First-principles data

| Compound | Symmetry | System | Functional | Unit-cell edge length a [Å] | Lattice parameter c [Å] | Mean dopant–neighbour distance over the 6 closest atoms [Å] | Volume change per atom [%] |
|---|---|---|---|---|---|---|---|
| Mg2GeHfO6 | R3, rhombohedral | Bi_{Hf}, 1/4 substitution | r²SCAN | 5.171 | 13.78 | 2.227 | 1.115 |